At the LAK level, InNbS₄ [R-3m, No. 166] (under 10 GPa pressure) (remark: doubtful) shows a density of states within about 0.2 eV of the Fermi level of 0.439 states/eV per atom.
At the DFT (PBE) level, Co₅Ru₃ [Pmm2, No. 25] (lattice parameters set to Fe₃Co₅ values) shows a density of states within about 0.2 eV of the Fermi level of 1.247 states/eV per atom, a spin polarisation near the Fermi level of -17.74 % and a largest spin moment on one atom of 1.579 μB.
At the revPBE level, Cd₂InN [Cmcm, No. 63] (lattice parameters set to Zn₂InN values) shows a density of states within about 0.2 eV of the Fermi level of 0.200 states/eV per atom.
According to LDA (VWN), ReS₄Sn [P3m1, No. 156] (under 1.5 GPa pressure) has a density of states within about 0.2 eV of the Fermi level of 0.540 states/eV per atom, a spin polarisation near the Fermi level of 46.63 % and a largest spin moment on one atom of 0.518 μB.